NaCd2InS4 (space group I-42m), (100) surface, 6.0 Å film by r²SCAN -> E_vac − E_VBM 5.84 eV
VAu3 (space group Pmmn), Ta substituting for V, 1 in 8 by GGA-PBEsol -> substitution energy E_sub -0.27 eV
Eu2PI (space group R-3m), (11-20) surface, 4.3 Å film by HSE -> largest local spin magnetic moment μ_spin 6.917 μ_B
Ta5Ru6Pt(010) surface (space group Immm), 10.2 Å film by HSE (remark: doubtful: it includes the strain energy of another functional's geometry) -> γ_surf 2.64 J/m2
FeCo5 (space group P4/mmm), (110) surface, 6.9 Å film by MEAM (force field) -> γ_surf 2.20 J/m2
RbCuCl3(100) surface (space group I4/mmm), 13.6 Å film by GGA-PBEsol -> γ_surf 0.17 J/m2
Ti5Cu3 (space group Im-3m) by GGA-PBEsol -> arithmetic mean of the Voigt and Reuss shear moduli 24.54 GPa, Young's modulus (Voigt–Reuss–Hill average) 69.45 GPa, C11 153.5 GPa, C12 126.8 GPa, C44 36.87 GPa, max. Γ phonon freq. (computed cell) 236.9 cm-1
Zr3Pt2AuAl3(10-10) surface (space group P-62m), 11.8 Å film by r²SCAN -> DOS near EF (about ±0.2 eV) 0.524 states/eV per atom